DFT results

Crystal; System; Theory; Remark; Pt 4f7/2 binding energy (referenced to the Fermi level, calibrated to one measured line) [eV]; Pt 4f7/2 binding energy shift relative to the substrate peak [eV]
Pt(111) (clean surface); "surface Pt atom (bonded to 9 Pt, and to C of the adsorbate; 0.1 Å above the adsorbate-free surface's top heavy atom) beside the adsorbed product of the step OMe* → H2C=O* + H* (earlier: OMe is adsorbed alone), θ = 0.94 nm⁻²"; RPBE ΔSCF on r²SCAN+rVV10 geometries; "the program warned about the relaxation's electronic state; the product may have lower forms"; 71.38; 0.32